| Formula | System | Functional | Remark | Reaction threshold energy from thermochemistry at 0 K [eV] |
|---|---|---|---|---|
| gas-phase DEA pathway from Ir(PF3)2 to the fragment anion PF3⁻ and its neutral counterpart Ir(PF3) | - | r2SCAN-D4//ωB97X-D3(BJ) | not checked against measurements | 1.94 |
| gas-phase electron-impact dissociative ionization SiCl2(OH2) + e⁻ → Cl⁺ + SiCl(OH2) + 2e⁻ | - | PBE0-D3(BJ)//ωB97X-D3(BJ) | not checked against measurements | 17.38 |
| gas-phase ion-pair formation e⁻ + Ta(NtBu)H → TaH⁻ + NtBu⁺ (rearranged) + e⁻ | - | CCSD(T)//ωB97X-D3(BJ) | not checked against measurements; a ground state's spin is unsure; lacks the spin-orbit correction | 11.55 |
| gas-phase dissociative electron attachment e⁻ + GaCl2(OSiMe3) → GaCl2 + OSiMe3⁻ | - | B2GP-PLYP-D3(BJ)//ωB97X-D3(BJ) | not checked against measurements | 1.62 |
| GaH2(OH2)⁺ formation from gas-phase GaH3(OH2) (e⁻ + GaH3(OH2) → GaH2(OH2)⁺ + H + 2e⁻) | - | CCSD(T)//ωB97X-D3(BJ) | not checked against measurements | 9.30 |
| the gas-phase ion-pair formation e⁻ + Si(OMe)3(OAc) → Si(OMe)3⁺ + OAc⁻ + e⁻ | - | PBE0-D3(BJ)//ωB97X-D3(BJ) | not checked against measurements | 8.25 |
| gas-phase dissociative ionization e⁻ + PdH(acac) → Pd(acac) + H⁺ + 2 e⁻ | acac: acetylacetonato | r2SCAN-D4//ωB97X-D3(BJ) | not checked against measurements | 16.00 |
| the gas-phase dissociative ionization e⁻ + RhHF2 → RhHF + F⁺ + 2 e⁻ | - | PBE0-D3(BJ)//ωB97X-D3(BJ) | not checked against measurements | 21.35 |
| gas-phase ion-pair formation e⁻ + CoMe → Co⁺ + CH3⁻ + e⁻ | - | PBE0-D3(BJ)//ωB97X-D3(BJ) | not checked against measurements; the double hybrid and the other functionals disagree | 10.04 |
| Ge(NH2)⁺ formation from gas-phase GeH(NH2) (e⁻ + GeH(NH2) → Ge(NH2)⁺ + H + 2e⁻) | - | ωB97M-V//ωB97X-D3(BJ) | not checked against measurements | 9.68 |
| electron-induced heterolytic cleavage AlH3(OH2) → AlH2(OH2)⁺ + H⁻ in the gas phase | - | r2SCAN-D4//ωB97X-D3(BJ) | not checked against measurements | 8.62 |
| the gas-phase dissociative ionization e⁻ + ZrCl3(NHMe) → ZrCl3⁺ + NHMe + 2 e⁻ | - | CCSD(T)//ωB97X-D3(BJ) | not checked against measurements | 11.99 |
| gas-phase dissociative electron attachment e⁻ + ZnMe(Me-amd) → Zn(Me-amd) + CH3⁻ | Me-amd: N,N'-dimethylacetamidinato | B2GP-PLYP-D3(BJ)//ωB97X-D3(BJ) | not checked against measurements | 3.13 |
| dissociative electron attachment to gas-phase HfH2F yielding HfH2⁻ + F | - | CCSD(T)//ωB97X-D3(BJ) | not checked against measurements; a structure keeps a stray imaginary mode | 6.38 |
| neutral loss of CO on electron ionization of gaseous IrCl(CO) (products: IrCl⁺ + CO + 2 e⁻) | - | CCSD(T)//ωB97X-D3(BJ) | not checked against measurements | 11.57 |
| gas-phase ion-pair formation e⁻ + nPrCOOH → CH2C(O)OH⁻ + C2H5⁺ + e⁻ | parent molecule: butyric acid | ωB97M-V//ωB97X-D3(BJ) | not checked against measurements | 9.86 |